DFT (r2SCAN) gives Ba2 Cr1 N3 (space group #64) a nearest-neighbour Cr–N distance of 1.74 Å and a nearest-neighbour Ba–N distance of 2.79 Å. r2SCAN+rVV10 predicts that GdPSeS3 (space group P21/m) has an average electron effective mass of 1.20 m_e. r2SCAN+rVV10 predicts that Br8 In2 Np1 Sr1 (space group #10) has a nearest-neighbour Np–Br distance of 2.71 Å, a nearest-neighbour Sr–Br distance of 3.01 Å and a nearest-neighbour In–Br distance of 3.02 Å. DFT (r2SCAN) gives In1 Pd2 Y5 (space group #140) a V/N of 26.1 Å³ per atom. DFT (r2SCAN) gives Mo8 Nb2 V1 (space group #1) a lightness (L*) of 82, an a* (CIELAB colour) of -1, a CIELAB b* of 1 and a CIE 1976 a,b chroma of 2. r2SCAN+rVV10 predicts that C18H36Cl4N8O6Pt (space group #2) has an electron effective mass m_e* along the b direction of 14 m_e. r2SCAN+U predicts that Fe1 O6 Ra2 W1 (space group #139) has a Néel point of 12 K, a T_ord (mean field) of 17 K, a Weiss temperature θ_W of -34 K and a spin-wave bandwidth of 3.3 meV. DFT (r2SCAN) predicts that Ni6 Pt5 Rh1 (space group #71) has a Ni 3d orbital occupancy per atom of 8.7, an occupied Ni 3d band centre relative to E_F of -2.07 eV, a Rh 4d orbital occupancy per atom of 8.3, an occupied Rh 4d band centre relative to E_F of -2.84 eV, a Pt 5d orbital occupancy per atom of 9.0 and an occupied Pt 5d band centre relative to E_F of -3.71 eV. DFT (r2SCAN) predicts that As1 Hf1 K1 O5 (space group #15) has an electron DOS mass m_de of 0.53 m_e, a CB effective density of states at 300 K of 9.7e+18 cm^-3, an energy offset of the second conduction band from the first of 1.32 eV, an effective mass (holes) of 0.84 m_e, a hole density-of-states effective mass of 8.5 m_e and a N_V (300 K) of 6.2e+20 cm^-3. DFT (r2SCAN) predicts that Ge1 La1 Rh1 Y1 (space group #38) has a reflectivity (450 nm) of 45 %, a reflectivity (550 nm) of 46 %, a reflectivity (633 nm) of 49 % and a reflectivity (650 nm) of 50 %. DFT (r2SCAN) gives Al1 Hf3 Pd12 (space group #123) an unscreened free-electron (Drude) plasma energy of 2.59 eV, a smallest principal Drude plasma energy ħω_p of 1.76 eV, a lowest plasmon excitation energy of 9.66 eV, a solar absorptivity of the opaque material of 45 %, a T_lum (film thickness 10 nm) of 10 % and a width of the energy range where the principal components of Re ε differ in sign of 0.00 eV. DFT (r2SCAN) gives La2Pd4GaSn3 (space group P-4m2) an EFG tensor eigenvalue V_zz for La of 3.08 ×10²¹ V/m², a η_Q(La) of 0.20, an absolute value of eQV_zz/h at the lanthanum nucleus of 15.3 MHz, a highest La NQR frequency of 3.27 MHz, an EFG tensor eigenvalue V_zz for Ga of -3.76 ×10²¹ V/m² and a η_Q(Ga) of 0.00. DFT (r2SCAN) gives Na2 Pb1 S4 U1 (space group #10) a U spin moment magnitude (with SOC) of 1.81 Bohr magnetons. r2SCAN shifted to the HSE06 gap gives Na2LaHgF8 (space group P-1) a theoretical onset–gap separation (E_onset − E_gap) of 0.27 eV, an energy at which direct absorption first reaches 10 per micrometre of 2.88 eV, a coefficient of direct absorption for 589 nm light of 0.00 per μm and an ideal solar cell efficiency η (thickness L = 0.5 μm, direct absorption) of 12.9 %. DFT (r2SCAN) gives Ag3Zn (space group P63/mmc) a mean imaginary dielectric constant ε₂ due to interband transitions at wavelengths of 800 to 2500 nm of 24. DFT (r2SCAN) gives Cr3 Ir2 Rh1 (space group #74) a ΔE_f of -0.21 eV atom⁻¹.